First-principles data

When gaseous VBr3⁺ (doublet, cation of: vanadium tribromide) is calculated with ωB97X-D3(BJ), the harmonic vibrational wavenumber (mode 1 of 6, in increasing order) is 28 cm-1, the harmonic vibrational wavenumber (mode 2 of 6, in increasing order) is 78 cm-1, the harmonic vibrational wavenumber (mode 3 of 6, in increasing order) is 79 cm-1, the harmonic vibrational wavenumber (mode 4 of 6, in increasing order) is 282 cm-1, the harmonic vibrational wavenumber (mode 5 of 6, in increasing order) is 486 cm-1 and the harmonic vibrational wavenumber (mode 6 of 6, in increasing order) is 486 cm-1.

We ran r2SCAN+rVV10 on PCl3 adsorbed on dehydrated amorphous SiO2 with 1.4 free OH groups per nm² and strained, exposed Si atoms (slab cell with a surface area of 1.45 nm²) (remark: not checked against measurements; one patch of a glass that a learned potential made; the slab has a lower form) and found that its adsorption energy for molecular (undissociated) adsorption, negative if favourable is -0.60 eV.

We ran PBE0-D3(BJ)/SMD//B3LYP-D4 on the aqueous cleavage of the Hf-O bond of Hf(OH)3-OAl(OH)2(H2O) (a cluster model of doped or mixed HfO2) by acid hydrolysis with H3O⁺ (3 further explicit waters, etchant at 1 mol/L, hydrolysis) (remark: this method missed its lab check; the metal has fewer neighbors than in many solids, so may react far more easily than its film; the metal may hold too few waters; ωB97M-V's barriers on metals are below measured ones; forms with a further bridge, which can be much lower, were left out) and found that its Gibbs free energy barrier at 25 °C (largest rise from the reactants or any preceding minimum) is 48.9 kJ/mol and its log10(k_Eyring/s⁻¹) per bond at 25 °C with 1 mol/L etchant is 4.2.

When a Cl atom (bonded to 3 Ru of the surface; one of 3 alike) of reacted MoOCl4 (split into ClMoO (on Ru) and 3 × Cl (on Ru)) on bare Ru(0001) slab (adsorbed at a surface density of 0.99 × 10¹⁴ per cm²) is calculated with PBEsol ΔSCF on r2SCAN+rVV10 geometries (remark: its lab check passed, but had no case like this; other products may be lower), the EB(Cl 2p3/2) (EF = 0, calibrated to one experimental line) is 198.98 eV.

When a shorted MIM capacitor with a wurtzite Al0.67Sc0.33N(0001) dielectric and Al(111) electrodes (8 cation planes thick, ordered alloy with zigzag chains of the rarer cation, fcc Al strained to fit the film, abrupt single-domain model, with 1/3 F added for each outermost cation at its top interface, at the top electrode) is calculated with PBEsol on r2SCAN+rVV10 geometries (remark: the same calculation in r2SCAN+rVV10 missed its lab check; an electrode reconstructed; includes any change in the interface's bonding), the change in electron Schottky barrier height on polarization reversal (P away from minus toward the electrode) is 0.91 eV.

We ran RPBE-D3//r2SCAN+rVV10 on SiCl4 adsorbed on β-Si3N4(0001) with 6.0 NH2 and 6.0 NH per nm² (coverage 0.67 per nm², intact) (remark: not checked against measurements) and found that its E_ads (negative for stable adsorption) is -0.33 eV.

We ran vdW-DF2 on the TMA precursor adsorbed on bare Cu(111) (molecular adsorption, coverage 1.14 nm⁻²) (remark: the same calculation in r2SCAN+rVV10 missed its lab check) and found that its E_ads (vs. ½ Al2Me6) is -0.23 eV.

When the reaction MoCp(CO)2(NO)* → Mo(cyclo[CCHCHCHCH])(CO)2(NO)* + H* on Mo(111) is calculated with r2SCAN+rVV10//rev-vdW-DF2 (remark: the same calculation in rev-vdW-DF2 missed its lab check; the barrier may be too low, as DFT didn't follow the whole path; it probably has a faster way to split), the activation energy (Ea) relative to the adsorbed reactant state is 1.12 eV and the apparent activation energy relative to the gas-phase reactant is -5.11 eV.

When a pair made of interstitial H and a C substitutional on O (H_i–C_O) in HfZrO4 (space group Pc) (polar orthorhombic phase, Hf and Zr in alternate (001) planes, charge 0, spin 1/2, on the O site with 2 Hf and 1 Zr at a mean 2.11 Å, about C1 symmetry, nucleus: O with 2 Hf at 2.05 to 2.16 Å and 1 Zr at 2.15 Å, 2.83 Å from the atom with the most spin) is calculated with DFT-HSE06 (remark: this charge is never the stable one), the smallest-magnitude principal value of the ¹⁷O hyperfine tensor is -1.93 MHz, the intermediate-magnitude principal value of the ¹⁷O hyperfine tensor is -2.24 MHz, the ¹⁷O A-tensor eigenvalue of largest magnitude is -11.7 MHz and the A_iso^core(¹⁷O) is 2.39 MHz.

We ran ωB97X-D3(BJ) on gaseous PCl3⁺ (doublet, cation of: phosphorus trichloride) and found that its harmonic vibrational wavenumber (mode 1 of 6, in increasing order) is 198 cm-1, its harmonic vibrational wavenumber (mode 2 of 6, in increasing order) is 198 cm-1, its harmonic vibrational wavenumber (mode 3 of 6, in increasing order) is 275 cm-1, its harmonic vibrational wavenumber (mode 4 of 6, in increasing order) is 524 cm-1, its harmonic vibrational wavenumber (mode 5 of 6, in increasing order) is 681 cm-1 and its harmonic vibrational wavenumber (mode 6 of 6, in increasing order) is 681 cm-1.

We ran ωB97M-V//PBE0-D3(BJ) on the gas-phase reaction BMe(OMe)2 → B(OMe)2 + Me (remark: not checked against measurements) and found that its bond-breaking enthalpy at 298 K is 452.7 kJ/mol, its reaction Gibbs energy, ΔrG, at T = 298 K and p = 1 bar is 405 kJ/mol, its reaction Gibbs energy, ΔrG, at T = 500 K and p = 1 bar is 371 kJ/mol and its reaction Gibbs energy, ΔrG, at T = 700 K and p = 1 bar is 338 kJ/mol.

We ran DFT-r2SCAN on In-site Si in the core of the 30° In-core Shockley partial in InP (space group F-43m) (Burgers vector 1/6⟨112⟩, line along ⟨110⟩, glide plane (111), core structure: glide set, with its core atoms paired along the line, one defect per 16.7 Å of line) (remark: this method missed its lab check in Si; includes the potential of a charged line, which depends on the cell) and found that its defect–dislocation binding energy at EF = EV + 0.56 eV, positive for attraction is 0.71 eV and its defect–dislocation binding energy at EF = EV + 1.01 eV, positive for attraction is 0.71 eV.